r²SCAN+rVV10 run on Cs2NaPuAt6 (Fm-3m) finished: NN Na–At separation = 3.13 Å, NN Pu–At separation = 3.15 Å, NN Cs–At separation = 4.44 Å
r2SCAN run on Mg2CuAu9 (P4/mmm) (remark: metallic, and in good metals electrons carry most of the heat) finished: bulk-to-shear modulus ratio = 5.46, longitudinal sound velocity = 3.30 km s⁻¹, S-wave velocity V_S = 1.27 km s⁻¹, mean acoustic wave velocity = 1.44 km s⁻¹, Debye characteristic temperature = 167 K, theoretical minimum κ_L = 0.49 W/m-K
r2SCAN run on Ba2Au7As (P-4m2) finished: interband part of Im ε(ω) at a photon energy of 0.5 eV = 52, interband part of Im ε(ω) at a photon energy of 0.75 eV = 41, interband part of Im ε(ω) at a photon energy of 1 eV = 25, interband part of Im ε(ω) at a photon energy of 1.25 eV = 31, interband part of Im ε(ω) at a photon energy of 1.5 eV = 30, interband part of Im ε(ω) at a photon energy of 2 eV = 18
r2SCAN run on Mg2Ir5AlP2 (P4/mbm) finished: Fermi-level DOS including spin-orbit effects = 0.26 per eV per atom, cohesion energy calculated with SO coupling = 5.14 eV atom⁻¹
r²SCAN+rVV10 run on NaSrBr2Cl (Cmcm) finished: cell volume per atom = 27.6 Å^3/atom
r²SCAN+rVV10 shifted to the HSE06 gap run on RbKPdCl4 (Pmmm) finished: threshold energy for direct absorption of 1 per micrometer = 4.53 eV, calculated offset of the absorption onset above the band gap = 1.37 eV, threshold energy for direct absorption of 10 per micrometer = 4.85 eV, direct optical absorption coefficient α at λ = 589 nm = 0.00 per μm, ideal solar cell efficiency for a 0.5 μm thick absorber with direct absorption only = 0.2 %
r2SCAN run on Nb3MoMn8 (P1) finished: density of states at the Fermi energy = 0.77 per eV per atom
r2SCAN run on AcCoIO6 (P312) finished: magnetic moment = 0.00 Bohr magnetons per atom